Simulation summary

| formula | case | theory | remark | reaction energy relative to isolated adsorbed species, without coadsorbate interactions [eV] |
|---|---|---|---|---|
| reaction Ni(tmeda)Cl* → NiCl* + tmeda* on Ni-terminated δ-Ni2Si(100) (axes b < a < c) | tmeda: tetramethylethylenediamine | r2SCAN+rVV10//rev-vdW-DF2 | this method puts whole depositions too far uphill | -0.51 |